DFT results

8-formula-unit SrTiO$_3$ perovskite supercell with 4 Ba substituted for Sr, one quasi-random cell, (110) film at 0% biaxial strain, space group Cc, pseudocubic axes a ≤ b; PBEsol on r2SCAN+rVV10 geometries (remark: not checked against measurements; for one orientation of the dopants); mean Born effective charge of Ti along a 6.66 e; mean Born effective charge of Ti along b 6.66 e; mean Born effective charge of Ti along c 6.66 e; mean Born effective charge of O along a -3.11 e; mean Born effective charge of O along b -3.11 e; mean Born effective charge of O along c -3.11 e